Computed values

When an M-phase (P21/c) Hf0.5Zr0.5O2 (011) film with 8 layers of metal ions and vacuum on both sides (38 Å² in-plane cell with alternate Hf and Zr layers, 1 O replaced by 1 × 2 Cl at each of the two surfaces) is calculated with r2SCAN+rVV10 (remark: not checked against measurements; the k-mesh can miss a band edge), the E_EA from the bulk CB edge on the high-vacuum-level side of the film is 4.50 eV and the electron affinity from the bulk CBM at the surface with the lower vacuum level is 4.46 eV.